formula  space group  functional  K$_{0}$ [GPa]
AgIn5Hf2(BO3)8  R-3  DFT (r2SCAN)  141
orthorhombic Pa$_{2}$CuAu$_{3}$  Fmmm  DFT (PBEsol)  154
orthorhombic CdInBr$_{3}$  Pnma  r2SCAN+rVV10  28
tetragonal Zr$_{4}$Au$_{2}$C$_{3}$  P4/mmm  DFT (r2SCAN)  174